First-principles data

YAlO$_3$ (space group R$\bar{3}$c), ε$_{biax}$ = +2.4% in the (0001) plane
functional: B3PW91
calculated E$_g$: 6.74 eV

Ag$_2$HfCl$_2$Br$_4$ (space group C2/m)
functional: HSE06
calculated E$_g$: 3.14 eV

YPd$_2$Al (space group P6$_3$/mmc), +3.38% shear deformation between [11$\bar{2}$0] and [1$\bar{1}$00]
functional: r2SCAN+SOC
calculated E$_g$: 0.00 eV

KBC (space group P$\bar{6}$m2)
functional: HSE03
calculated E$_g$: 0.50 eV

PdNi$_2$Zn$_3$ (space group P4/mmm)
functional: HSE06
calculated E$_g$: 0.00 eV

CaZn$_3$Al$_4$ (space group P4/mmm)
functional: HSEsol
calculated E$_g$: 0.00 eV

HfNb$_5$ (space group Cmmm), in the TaNb$_5$ lattice
functional: r2SCAN
calculated E$_g$: 0.00 eV

ScGa$_2$AlN$_4$ (space group I$\bar{4}$)
functional: DD-RSH-CAM
calculated E$_g$: 4.74 eV